DFT results

HCOOH adsorbed on Ni(111)
functional: rev-vdW-DF2
nearest surface Ni distance from adsorbate O: 2.00 Å
d_max(O-C) within the adsorbate: 1.31 Å
C–H bond distance in the adsorbate: 1.10 Å
O–H bond distance in the adsorbate: 1.02 Å